{"formula": "BaSb3", "sg": "P21/c", "xc": "DFT (PBEsol)", "remark": "without LO-TO splitting", "highest zone-center phonon [cm-1]": 168}
{"formula": "rhombohedral GaIn3TeSe3", "sg": "R3m", "xc": "PBEsol+D3(BJ)", "remark": "doubtful: the gap is so narrow that the bands may be inverted", "hole mass (harmonic mean over directions) [m_e]": 0.125}
{"formula": "tetragonal Hg3SnSe4", "sg": "I-42m", "xc": "MS-PBEl", "remark": "doubtful: the gap is so narrow that the bands may be inverted", "hole mass (harmonic mean over directions) [m_e]": 0.760}
{"formula": "rhombohedral rhenium triboride (ReB3)", "sg": "R-3m", "case": "+3% biaxial strain in the (0001) plane", "xc": "DFT (PBEsol)", "density of states within about 0.2 eV of the Fermi level [states/eV per atom]": 0.361, "energy relative to the unstrained cell [meV/atom]": 24.06, "mean in-plane stress, positive in tension [GPa]": 13.67}
{"formula": "tetragonal NiV", "sg": "P4/mmm", "xc": "PET-OMat-S (machine-learned potential)", "formation energy [eV/atom]": -0.19}
{"formula": "tetragonal SnAgPd", "sg": "P4mm", "case": "at 4 GPa", "xc": "DFT (r2SCAN)", "density of states within about 0.2 eV of the Fermi level [states/eV per atom]": 0.279}
{"formula": "tetragonal CrMg4STe4", "sg": "I-4", "xc": "PET-OMat-S (machine-learned potential)", "remark": "doubtful: it relaxed to a cell whose proportions differ from the given one's by over 8%", "elastic constant C44 [GPa]": 13.80, "Poisson's ratio (Hill average)": 0.401, "longitudinal speed of sound in a polycrystal [km/s]": 3.645, "transverse speed of sound in a polycrystal [km/s]": 1.479, "elastic Debye temperature [K]": 158.3}
{"formula": "HfMo3S6Te2", "sg": "P3m1", "xc": "HSE06+D3(BJ)", "remark": "doubtful: it includes the strain energy of another functional's geometry", "formation energy [eV/atom]": -0.93}
{"formula": "Ge4SPoTe2", "sg": "Fmm2", "case": "+0.8% biaxial strain in the (001) plane", "xc": "SCAN", "computed smallest direct gap [eV]": 0.220}
{"formula": "tetragonal AgFeO4", "sg": "I-4", "case": "+1.6% biaxial strain in the (100) plane, other dimensions held", "xc": "MACE-MPA-0 (machine-learned potential)", "energy relative to the unstrained cell [meV/atom]": 1.793, "mean in-plane stress, positive in tension [GPa]": 1.082}
{"formula": "tetragonal CuPd5P", "sg": "P4/mmm", "xc": "SevenNet-l3i5 (machine-learned potential)", "remark": "without LO-TO splitting", "highest zone-center phonon [cm-1]": 315}
{"formula": "Co7Sn3", "sg": "C2/m", "xc": "hybrid DFT (HSE06)", "density of states within about 0.2 eV of the Fermi level [states/eV per atom]": 0.214, "spin polarisation near the Fermi level [%]": -0.34, "largest spin moment on one atom [μB]": 1.843}
{"formula": "trigonal NiLiO6I", "sg": "P312", "xc": "DFT (PBEsol)", "elastic constant C33 [GPa]": 73.15, "elastic constant C44 [GPa]": 10.64, "Poisson's ratio (Hill average)": 0.297}
{"formula": "orthorhombic Ir3FeHf2", "sg": "Cmmm", "case": "+1.5% uniaxial strain along [001]", "xc": "hybrid DFT (HSE06)", "magnetic moment [μB/atom]": 0.48}
{"formula": "orthorhombic AgRb4I5", "sg": "Immm", "xc": "DFT (PBEsol)", "formation energy [eV/atom]": -1.32}
{"formula": "orthorhombic BiTi2Sb3", "sg": "Fmm2", "xc": "PET-OMAD-S (machine-learned potential)", "bulk modulus [GPa]": 92}
{"formula": "hexagonal Na2Ga2GeSn", "sg": "P-6m2", "xc": "PBEsol+SOC", "lowest optical phonon at the zone centre (negative if imaginary) [cm⁻¹]": -68.33}
{"formula": "tetragonal Ga2YAg3Se6", "sg": "I-4", "xc": "DFT (PBEsol)", "formation energy [eV/atom]": -0.60}
{"formula": "orthorhombic Sb2SO6", "sg": "Ccce", "case": "on the lattice of Sb2SeO6", "xc": "DFT (PBEsol)", "remark": "doubtful", "electron effective mass [m_e]": 0.72}
{"formula": "triclinic Hg2AuAg3O8", "sg": "P-1", "case": "+1% uniaxial strain along [100]", "xc": "DFT (PBEsol)", "electron effective mass [m_e]": 1.27}
{"formula": "orthorhombic ZnPb2S2Se", "sg": "Cmc21", "xc": "DFT (r2SCAN)", "electron effective mass [m_e]": 0.38}
{"formula": "trigonal Cd6SSeTe4", "sg": "P3m1", "xc": "MS0", "remark": "doubtful: it includes the strain energy of another functional's geometry", "formation energy [eV/atom]": -0.49}
{"formula": "orthorhombic Pt3IrW4", "sg": "Fmm2", "xc": "SG4", "density of states within about 0.2 eV of the Fermi level [states/eV per atom]": 0.549}
{"formula": "tetragonal Co6NbTaSc4", "sg": "I4/mmm", "xc": "PBEsol+SOC", "magnetic moment [μB/atom]": 0.31}
{"formula": "orthorhombic CoYSm", "sg": "Immm", "case": "+1% biaxial strain in the (100) plane", "xc": "DFT (PBEsol)", "remark": "doubtful", "longest distance from Y to its first shell of neighbours [Å]": 2.754, "strain normal to the (100) plane [%]": -0.649}
{"formula": "cubic GaZnNiRh", "sg": "F-43m", "case": "+3.6% biaxial strain in the (110) plane", "xc": "OFR2", "density of states within about 0.2 eV of the Fermi level [states/eV per atom]": 0.440, "mean Fermi velocity [10⁵ m/s]": 5.020, "energy relative to the unstrained cell [meV/atom]": 21.39, "mean in-plane stress, positive in tension [GPa]": 7.790}
{"formula": "trigonal PbFe5", "sg": "P-3m1", "case": "spins ferromagnetic", "xc": "PBEsol+SOC", "computed band gap [eV]": 0.00}
{"formula": "TiSHCl", "sg": "R3m", "xc": "HSE06+D3", "volume [Å³/atom]": 14.6}
{"formula": "trigonal Be3HgS3Te", "sg": "P3m1", "xc": "DFT (r2SCAN)", "hole mass (harmonic mean over directions) [m_e]": 0.362}
{"formula": "Sr3Au2Sn3Pb", "sg": "P-1", "case": "P1 order with 0% unlike pairs", "xc": "optB88-vdW", "remark": "doubtful: it includes the strain energy of another functional's geometry", "energy relative to the Cm order with 33% unlike pairs [meV/atom]": -0.347}
{"formula": "trigonal Mo2InKO8", "sg": "P-3m1", "xc": "PET-MAD-S 1.6 (machine-learned potential)", "remark": "without LO-TO splitting", "highest zone-center phonon [cm-1]": 965}
{"formula": "In2AlBSb4", "sg": "Amm2", "xc": "mTASK", "reflectance at 589 nm [%]": 32.59, "refractive index at 589 nm": 3.521, "extinction coefficient at 589 nm": 0.674, "refractive index at 193 nm": 1.228, "extinction coefficient at 193 nm": 2.488}